| Crystal | Case | Theory | Remark | Result |
|---|---|---|---|---|
| In-Ga-O in the amorphous phase (In:Ga at. ratio 1:5) | Ga atom (bonded to 5 O at 1.82 to 2.25 Å), quenched, defect-free, sample ID 6 | r2SCAN | such values missed their lab check; a learned potential made the glass | quadrupole coupling C_Q of ⁷¹Ga 26.6 MHz; field-gradient asymmetry η 0.37 |
| amorphous Ga-Zn oxide (Ga:Zn = 5:1) | Ga atom (bonded to 5 O; 3.03 Å from the defect) at interstitial H (charge -1; as H on metal; nearest metals Ga at 1.5 Å, Zn at 2.0 Å, Ga at 3.0 Å, Ga at 3.3 Å and Ga at 3.3 Å) | r2SCAN | such values missed their lab check; a learned potential made the glass; usually not the lowest form at this charge; includes a lasting rearrangement of the glass | quadrupole coupling C_Q of ⁷¹Ga 7.3 MHz; field-gradient asymmetry η 0.28 |
| In-Ga-Zn oxide (amorphous, 1:4:1 metal atomic ratio) | Ga atom (bonded to 4 O; 3.69 Å from the defect) at interstitial H (charge -1; as a hydroxyl; nearest metals Ga at 2.3 Å, Zn at 2.6 Å, Ga at 2.6 Å, In at 2.8 Å and Zn at 2.9 Å) | LAK on r2SCAN geometries | such values missed their lab check; a learned potential made the glass; metals trap two of the electrons, and in HSE06 such forms are almost never as stable as charge +1; includes a lasting rearrangement of the glass | quadrupole coupling C_Q of ⁷¹Ga 16.4 MHz |
| amorphous Ga-Zn oxide (Ga:Zn = 1:1) | Ga atom (bonded to 4 O; 3.45 Å from the defect) at an O vacancy holding one H (charge +1; as H on metal; the missing O was bonded to 1 Ga and 2 Zn; nearest metals Zn at 1.6 Å, Zn at 1.9 Å, Ga at 2.8 Å, Ga at 3.2 Å and Ga at 3.4 Å) | LAK on r2SCAN geometries | such values missed their lab check; a learned potential made the glass; includes a lasting rearrangement of the glass | quadrupole coupling C_Q of ⁷¹Ga 19.4 MHz |
| In-Ga-Zn oxide (amorphous, 1:2:1 metal atomic ratio) | Ga atom (bonded to 4 O; 3.06 Å from the defect) at interstitial H (charge -1; as a hydroxyl; nearest metals Zn at 2.5 Å, Ga at 2.5 Å, Ga at 2.6 Å, Zn at 2.9 Å and Ga at 3.1 Å) | HSE06 on r2SCAN geometries | such values missed their lab check; a learned potential made the glass; it may ionize in a larger cell; metals trap two of the electrons, and in HSE06 such forms are almost never as stable as charge +1; includes a lasting rearrangement of the glass | quadrupole coupling C_Q of ⁷¹Ga -8.4 MHz |
| amorphous In-Ga oxide (In:Ga = 2:1) | Ga atom (bonded to 5 O; 2.78 Å from the defect) at interstitial H (charge -1; as a hydroxyl; nearest metals In at 2.6 Å, In at 2.6 Å, In at 2.6 Å, Ga at 2.8 Å and In at 2.9 Å) | LAK on r2SCAN geometries | such values missed their lab check; a learned potential made the glass; it may ionize in a larger cell; metals trap two of the electrons, and in HSE06 such forms are almost never as stable as charge +1 | quadrupole coupling C_Q of ⁷¹Ga -6.5 MHz |
| In-Ga-O in the amorphous phase (In:Ga at. ratio 1:2) | Ga atom (bonded to 6 O at 1.91 to 2.15 Å), quenched, defect-free, sample ID 7 | r2SCAN | such values missed their lab check; a learned potential made the glass | quadrupole coupling C_Q of ⁷¹Ga 19.3 MHz; field-gradient asymmetry η 0.17 |
| Ga-Zn-O in the amorphous phase (Ga:Zn at. ratio 1:5) | Ga atom (bonded to 4 O; 3.80 Å from the defect) at an O vacancy (charge 0; the missing O was bonded to 1 Ga and 3 Zn; nearest metals Ga at 1.5 Å, Zn at 1.6 Å, Zn at 2.7 Å, Zn at 2.8 Å and Zn at 3.1 Å) | r2SCAN | such values missed their lab check; a learned potential made the glass | quadrupole coupling C_Q of ⁷¹Ga 16.8 MHz; field-gradient asymmetry η 0.15 |